DFT results

At the r2SCAN level, the (11-20) facet of NbTa2VC4 in R-3m (6.2 Å thick layer) shows a surface formation energy of 3.34 J/m².

At the PBEsol level, the (101) facet of Pt3Mg5 in I4/mcm (4.7 Å thick layer) shows a surface formation energy of 1.17 J/m².

At the MS-PBEl level, the (100) facet of ScYAs in P4/nmm (6.1 Å thick layer) (remark: doubtful: it includes the strain energy of another functional's geometry) shows a surface formation energy of 1.15 J/m².

At the r2SCAN level, the (100) facet of PtLa3Te2 in I4/mmm (8.9 Å thick layer) shows a surface formation energy of 0.79 J/m².

At the MEAM (force field) level, the (101) surface of Co2Fe in I4/mcm (3.4 Å film) shows a surface formation energy of 1.62 J/m².

At the TM level, the (0001) facet of Mg3Ca in P63/mmc (10.6 Å thick layer) shows a surface formation energy of 0.74 J/m².

According to PBEsol, the (110) facet of SrO2 (strontium peroxide) in Immm (9.1 Å thick layer) has a surface formation energy of 0.46 J/m².

According to PBEsol, the (100) facet of Co2HfB2 in I4/mmm (6.8 Å thick layer) has a surface formation energy of 3.59 J/m².